When Au3CuSn4 in C2/m (+2% biaxial strain in the (001) plane, other dimensions held) is calculated with r2SCAN, the avg. NN distance r_NN is 2.762 angstrom, the smallest first-neighbour distance of gold is 2.645 angstrom and the longest Au bond length in the first coordination shell is 2.977 angstrom.